According to r²SCAN, an O atom (bonded to 3 In; 3.86 Å from the defect) at an O vacancy holding two H (charge 0; as two H on metals; the missing O was bonded to 1 In and 2 Ga; nearest metals Ga at 2.0 Å, In at 2.1 Å, Ga at 2.5 Å, In at 3.0 Å and Ga at 3.4 Å) in In-Ga-Zn oxide (amorphous, 2:3:1 metal atomic ratio) (remark: such values missed their lab check; a learned potential made the glass) has a ¹⁷O quadrupolar coupling constant C_Q of 4.88 MHz and an asymmetry parameter of the nuclear quadrupole interaction of 0.07.
At the r²SCAN level, an O atom (bonded to 2 In and 1 Ga; 2.99 Å from the defect) at interstitial H (charge -1; as a hydroxyl; nearest metals In at 2.8 Å, In at 2.8 Å, In at 3.0 Å, In at 3.0 Å and In at 3.2 Å) in amorphous indium gallium oxide with an atomic In:Ga ratio of 2:1 (remark: such values missed their lab check; a learned potential made the glass; metals trap two of the electrons, and in HSE06 such forms are almost never as stable as charge +1; includes a lasting rearrangement of the glass) shows a ¹⁷O quadrupolar coupling constant C_Q of 6.08 MHz and an asymmetry parameter of the nuclear quadrupole interaction of 0.20.